First-principles data

Within SevenNet-0 (machine-learned potential), trigonal CoFe8Ni3 in P-3m1 (remark: without LO-TO splitting) is found to have an ω_max(Γ) of 383 cm-1.

Within rev-vdW-DF2, trigonal BInNP in P3m1 is found to have a volume of 13.8 Å^3/atom.

Within DFT (PBEsol), rhombohedral C5Hf3Nb2 in R-3m is found to have a volume of 11.7 Å^3/atom.

Within DFT (PBE), cubic BeCo2Ti in Fm-3m is found to have a mass density of 6.671 g/cc, an average nearest-neighbor distance of 2.417 Å, a cell length a of 5.583 Å and a mean distance between the beryllium site and the 8 closest atoms of 2.417 Å.

Within DFT (PBE), rhombohedral yttrium orthoaluminate in R32 is found to have a m_e* of 0.51 mₑ.

orthorhombic Co2CuRu in Imm2 (-1.5% [010] uniaxial strain) was studied in DFT (PBEsol), where its volume equals 11.3 Å^3/atom.

Within DFT (PBE), monoclinic B2CoMn in P21/m is found to have a N(E) within ~0.2 eV of E_F of 0.639 states/eV per atom, a DOS spin polarization near E_F of -51.43 % and a maximum local spin moment of 1.624 μB.

CsCl-type rubidium bromide (in the unit cell of CsBr) was studied in DFT (PBEsol), where its static dielectric constant equals 14.3. Experiment gives unstrained RbBr (rock salt, Fm-3m) a static permittivity of 5.